First-principles data

According to r2SCAN+U, FeNbO4 (ferric niobate) [No. 12] has a Li insertion capacity of 122 mAh/g and an average lithium insertion voltage of 2.24 V.
At the r2SCAN+rVV10 level, PbBaRa [No. 6] shows a formation energy of -0.67 eV atom⁻¹.
According to DD-RSH-CAM with spin-orbit coupling, ZnTe (zinc telluride) [No. 216] has a calculated band gap of 2.51 eV. When it is measured, the band gap is 2.26 eV (bulk).
At the HSE06+D3 level, Cd2BaI6 [No. 164] shows a calculated band gap of 3.21 eV.
At the DFT-HSE06 level, NaN3 (sodium azide) [No. 12] shows a calculated band gap of 5.35 eV.
According to DFT-r2SCAN, Be2Fe7 [No. 148] has a maximum atomic magnetic moment μ_max of 2.71 μ_B, a saturation magnetization of 1.99 T, a spin polarization ratio at the Fermi energy (absolute value) of 32 % and an energy of the lowest non-ferromagnetic order relative to the ferromagnetic state of 140 meV per magnetic atom.
At the DFT-HSE06 level, Na2CaSbH [P4/mmm] shows a calculated smallest valence-to-conduction band separation at the same k-point of 2.12 eV.
According to r2SCAN+rVV10, Ag2GeTe3 [No. 44] has a volumetric mass density of 6.03 g/cm3, an energy above the convex hull of competing phases of 21 meV atom⁻¹, a cohesion energy of 3.03 eV atom⁻¹ and a DOS at the Fermi level of 0.17 per eV per atom.
At the DFT-r2SCAN level, Cu6BaAs2 [No. 123] shows a magnetic moment of 0.00 Bohr magnetons per atom.
At the PBEsol+DMFT at 600 K with a fixed double counting level, ZrCo2Ge [No. 194] (double counting: fixed, kelvin: 600) shows a share of the density of states projected onto magnetic ions at the poorer gap edge in dynamical mean-field theory (0 if there is no gap or a wide band sets it) of 0.0 %.
At the r2SCAN+rVV10 level, ZnMg2P2 [No. 156] shows a formation energy of -0.64 eV atom⁻¹.
At the the learned potential PET-MAD, at its own relaxed structure and not DFT's level, Zn2Ir [No. 71] shows an equilibrium volume predicted by a machine-learned interatomic potential of 13.94 Å³/atom, a formation energy ΔEf with structures relaxed and evaluated by a machine-learned interatomic potential of -0.106 eV atom⁻¹ and a MLIP energy above competing phases (MLIP-relaxed structures) of 221 meV atom⁻¹.
According to DFT-r2SCAN, AlLiSi4O10 [No. 3] has a r2SCAN high-frequency relative permittivity of 2.27.
At the DFT-PBE level, Ir6Ga2B [Fm-3m] shows an atomic volume of 14.0 Å³/atom.
At the DFT-r2SCAN level, Ni4ZrLu [No. 216] shows a volumetric mass density of 9.89 g/cm3, an energy above the convex hull of competing phases of 36 meV atom⁻¹, a cohesion energy of 5.19 eV atom⁻¹ and a DOS at the Fermi level of 0.78 per eV per atom.
According to DFT-HSE06, IrTe6I3 [No. 167] has a calculated band gap of 1.34 eV.